Calculated properties

Q: What does r2SCAN+U give for CaFe$_3$O$_{13}$P$_3$ (space group P2$_1$/m, No. 11) (remark: the magnetic order is undecided)?
A: The largest atomic moment is 4.02 μB, the magnetisation is 0.24 T and the lead of parallel spins over the best other order is -72 meV per magnetic atom.

Q: What does r²SCAN give for Fe$_2$KP$_4$ (space group I4/mmm, No. 139)?
A: The largest atomic moment is 1.68 μB, the magnetisation is 0.10 T, the size of the spin polarisation at Fermi level is 53 % and the lead of parallel spins over the best other order is -14.8 meV per magnetic atom.

Task: estimate the r²SCAN result for Mn2SiO4 (space group Cmcm).
Answer: largest atomic moment 3.98 μB, magnetisation 0.00 T and lead of parallel spins over the best other order -72.4 meV per magnetic atom
In experiments on Mn2SiO4 (orthorhombic, Pnma), the ordered moment is 5 μB (for Mn, 4.2 K).

Q: What does r²SCAN give for Mg$_3$O$_5$V$_2$ (space group R$\bar{3}$m, No. 166)?
A: The largest atomic moment is 2.13 μB, the magnetisation is 0.00 T and the lead of parallel spins over the best other order is -324 meV per magnetic atom.

Task: estimate the r²SCAN result for Co$_2$NiSi (space group F$\bar{4}$3m, No. 216).
Answer: largest atomic moment 1.66 μB, magnetisation 0.96 T, size of the spin polarisation at Fermi level 25 % and lead of parallel spins over the best other order 41 meV per magnetic atom

Q: What does r²SCAN give for CrMoN$_2$ (space group R3m, No. 160)?
A: The largest atomic moment is 2.52 μB, the magnetisation is 0.00 T, the size of the spin polarisation at Fermi level is 0.0 % and the lead of parallel spins over the best other order is -188 meV per magnetic atom.

Q: What does r²SCAN give for Eu2YAgSe4 (space group Cmmm) (remark: the magnetic order is undecided)?
A: The largest atomic moment is 6.80 μB, the magnetisation is 0.76 T, the size of the spin polarisation at Fermi level is 98 % and the lead of parallel spins over the best other order is 0.0 meV per magnetic atom.

Q: What does GGA-PBE give for Co$_2$La (space group R$\bar{3}$m, No. 166)?
A: The largest atomic moment is 1.07 μB, the magnetisation is 0.00 T, the size of the spin polarisation at Fermi level is 0.0 % and the lead of parallel spins over the best other order is -12 meV per magnetic atom.

Q: What does r²SCAN give for ThFeNi2Pt2 (space group Cm)?
A: The largest atomic moment is 3.10 μB, the magnetisation is 0.48 T, the size of the spin polarisation at Fermi level is 51 % and the lead of parallel spins over the best other order is 27 meV per magnetic atom.

Q: What does r2SCAN+U+rVV10 give for Br$_6$TcV (space group P31m, No. 157)?
A: The largest atomic moment is 2.25 μB, the magnetisation is 0.00 T and the lead of parallel spins over the best other order is -124 meV per magnetic atom.

Q: What does r²SCAN give for AuGdInPd (space group R$\bar{3}$m, No. 166)?
A: The largest atomic moment is 7.08 μB, the magnetisation is 0.00 T and the size of the spin polarisation at Fermi level is 0.0 %.

Task: estimate the r2SCAN+U result for Cu2FeI4 (space group I-42m).
Answer: largest atomic moment 3.57 μB, magnetisation 0.00 T and lead of parallel spins over the best other order -2 meV per magnetic atom

Q: What does r2SCAN+U give for MnO$_4$P (space group C2/c, No. 15)?
A: The largest atomic moment is 3.32 μB, the magnetisation is 0.70 T and the lead of parallel spins over the best other order is 5 meV per magnetic atom.

Q: What does r2SCAN+rVV10 give for FeK$_2$NiO$_4$ (space group I$\bar{4}$, No. 82)?
A: The largest atomic moment is 3.39 μB, the magnetisation is 0.20 T and the lead of parallel spins over the best other order is -413 meV per magnetic atom.

Task: estimate the r2SCAN+U result for Fe3O2F5 (space group P-1).
Answer: largest atomic moment 3.97 μB, magnetisation 0.00 T and lead of parallel spins over the best other order -186 meV per magnetic atom

Task: estimate the r²SCAN result for MgMnRh$_2$ (space group Fm$\bar{3}$m, No. 225).
Answer: largest atomic moment 3.84 μB, magnetisation 0.00 T, size of the spin polarisation at Fermi level 0.0 % and lead of parallel spins over the best other order -147.2 meV per magnetic atom

Task: estimate the r²SCAN result for CsNiO$_2$ (space group Cmcm, No. 63).
Answer: largest atomic moment 0.59 μB, magnetisation 0.14 T, size of the spin polarisation at Fermi level 100 % and lead of parallel spins over the best other order 0.0 meV per magnetic atom

Task: estimate the r²SCAN result for Zn3FeTe4 (space group P-4m2).
Answer: largest atomic moment 3.31 μB, magnetisation 0.00 T and lead of parallel spins over the best other order -145 meV per magnetic atom

Task: estimate the r2SCAN+U result for Ba$_2$F$_6$Ni (space group I4/mmm, No. 139).
Answer: largest atomic moment 1.72 μB, magnetisation 0.00 T and lead of parallel spins over the best other order -49 meV per magnetic atom
Experiment gives it an ordered moment of 1.9 μB (tetragonal, for Ni, 4.2 K).

Task: estimate the r2SCAN+rVV10 result for H$_2$MnO$_4$Zn (space group Pm, No. 6).
Answer: largest atomic moment 2.43 μB, magnetisation 0.00 T and lead of parallel spins over the best other order -4 meV per magnetic atom

Task: estimate the r²SCAN result for Cr$_3$O$_8$ (space group P2$_1$/c, No. 14).
Answer: largest atomic moment 1.57 μB, magnetisation 0.00 T and lead of parallel spins over the best other order -9 meV per magnetic atom

Q: What does r2SCAN+U give for BeCr$_3$O$_6$ (space group P2$_1$, No. 4)?
A: The largest atomic moment is 2.37 μB, the magnetisation is 1.01 T, the size of the spin polarisation at Fermi level is 100 % and the lead of parallel spins over the best other order is 6 meV per magnetic atom.

Q: What does r2SCAN+U give for CuMn$_2$O$_5$ (space group P$\bar{1}$, No. 2)?
A: The largest atomic moment is 2.58 μB, the magnetisation is 0.72 T and the lead of parallel spins over the best other order is 10 meV per magnetic atom.

Task: estimate the r²SCAN result for MnNi$_2$Ta (space group I$\bar{4}$m2, No. 119).
Answer: largest atomic moment 3.19 μB, magnetisation 0.77 T, size of the spin polarisation at Fermi level 58 % and lead of parallel spins over the best other order 134 meV per magnetic atom